Calculated properties

formula	symmetry	functional	average distance from Ta to its 7 nearest neighbors [Å]	average distance from Nb to its 7 nearest neighbors [Å]
ordered Ta₁.₂₅Nb₀.₇₅N₃	Pm, monoclinic	r²SCAN	2.162	2.201